Computed values

According to r2SCAN+rVV10 on rescaled PBEsol geometries, the step running along the [1-12] direction on the (110) facet of copper [Fm-3m] (unreconstructed, one layer high, from the vicinal (13 11 -1) surface with terraces 12.4 Å wide) (remark: rough, as it depends on the slab's thickness; such dipoles came out smaller than the few measured ones) has a step dipole moment per repeat unit (positive when it reduces the work function) of 0.029 D.
At the RPBE on rescaled PBEsol geometries level, the step edge parallel to [0-11] (vicinal tilt toward (100)) between (211) terraces of molybdenum [Im-3m] (unreconstructed, one layer high, from the vicinal (411) surface with terraces 4.5 Å wide) (remark: such dipoles came out smaller than the few measured ones) shows a step dipole moment per repeat unit (positive when it reduces the work function) of 0.154 D.
According to PBEsol, the step running along the [1-10] direction on the (110) facet of nickel monoaluminide [Pm-3m] (unreconstructed, one layer high, from the vicinal (2 2 -1) surface with terraces 5.7 Å wide, second lowest-energy edge termination in PBEsol at midway chemical potentials, whose least coordinated atom is Ni with 7 neighbours, with 0.5 fewer Al atoms per period than the crystal and its terraces would have) (remark: such dipoles came out smaller than the few measured ones) has a step dipole moment per repeat unit (positive when it reduces the work function) of 0.097 D.
At the LDA on rescaled PBEsol geometries level, the close-packed ledge of type A, with a fourfold microfacet, on (111)-oriented surfaces of nickel disilicide (fluorite structure, unreconstructed, terrace ending in a whole Si-Ni-Si layer, one layer high, from the vicinal (113) surface with terraces 5.5 Å wide, second lowest-energy edge termination in PBEsol at midway chemical potentials, whose least coordinated atom is Si with 5 neighbours, with 1 more Si atom per period than the crystal and its terraces would have) (remark: such dipoles came out smaller than the few measured ones) shows a step dipole moment per repeat unit (positive when it reduces the work function) of -0.113 D.